DFT results

At the r²SCAN+rVV10 level, a free-standing (011) film of 5 cation layers cut from polar orthorhombic (Pca21) HfO2 (polar axis c, bare) (remark: not checked against measurements; includes the effect of the field from its faces' net charge; it may have no barrier to the lower form; only metastable) shows an E$_{rel}$ with respect to the lowest minimum located for this film of 34 meV per cation.